First-principles data

According to HSE06 ΔSCF on r2SCAN geometries, Ti on Hf's site next to interstitial N in monoclinic HfO2 (P21/c) (charge -1, on the O site with 3 Hf at 2.04 to 2.14 Å, atom: N with 1 O at 1.46 Å, 1 Ti at 1.98 Å and 2 Hf at 2.17 to 2.22 Å, part of the defect) (remark: such values missed their lab check) has a N 1s core-level binding energy shift relative to substitutional N on the O site in charge state -1 of 2.33 eV.